| Formula | Symmetry | System | Functional | Remark | Substitution energy [eV] |
|---|---|---|---|---|---|
| chalcopyrite MgGeP2 | - | palladium-on-germanium substitution (PdGe), sublattice concentration 1/10 | HSE06 | doubtful: it includes the strain energy of another functional's geometry | 2.34 |
| Ga3PdMg2 | P63/mmc | cadmium-on-gallium substitution (CdGa), sublattice concentration 1/18 | r2SCAN | - | 0.45 |
| PtRhWV | Pmmm | copper-on-platinum substitution (Cu_Pt), sublattice concentration 1/8 | MACE-MPA-0 (machine-learned potential) | - | 1.54 |
| LaCuO3 | R-3c | Ge substituting for Cu, 1 in 8 | HSE06 | doubtful: it includes the strain energy of another functional's geometry | -4.86 |
| RhCaN | P42/mmc | gallium-on-rhodium substitution (GaRh), sublattice concentration 1/8 | AM05 | doubtful: it includes the strain energy of another functional's geometry | 0.44 |
| Al8NiZr2 | P4/mmm | cobalt-on-nickel substitution (CoNi), sublattice concentration 1/4 | HSE06 | - | 0.44 |
| TiV5Pd2 | P-4m2 | Mo substituting for Ti, 1 in 4 | r2SCAN | - | 0.73 |
| Ca4Ir | Pm-3m | Fe substituting for Ir, 1 in 8 | PBEsol | doubtful | 2.22 |
| K3Ta2PbO9 | P-3m1 | Rb substituting for K (site 1 of 2), 1 in 6 | HSE06 | - | 0.43 |
| 2H-TaSe2 | P63/mmc | scandium-on-tantalum substitution (ScTa), sublattice concentration 1/8 | HSE06+D3(BJ) | - | -1.25 |
| MoNbZr6C8 | C2/m | sulfur-on-carbon substitution (SC) (site 2 of 4), sublattice concentration 1/24 | r2SCAN-L | doubtful: it includes the strain energy of another functional's geometry | -0.90 |
| Ta2S | - | phosphorus-on-sulfur substitution (PS) in a sheet, sublattice concentration 1/8 | HSE06 | - | 0.23 |
| ZnPdYGe2 | I-4m2 | lithium-on-palladium substitution (LiPd), sublattice concentration 1/5 | PET-MAD-S 1.6 (machine-learned potential) | - | 0.36 |
| bcc W | - | palladium on a lattice site (PdW), sublattice concentration 1/32 | MACE-MPA-0 (machine-learned potential) | - | 1.23 |
| ilmenite-type MgSiO3 | - | carbon-on-oxygen substitution (CO), sublattice concentration 1/42 | vdW-DF | doubtful: it includes the strain energy of another functional's geometry | 8.82 |
| InSc4YN6 | Pm | lead-on-scandium substitution (PbSc) (site 2 of 4), sublattice concentration 1/16 | AM05 | doubtful: it includes the strain energy of another functional's geometry | 6.59 |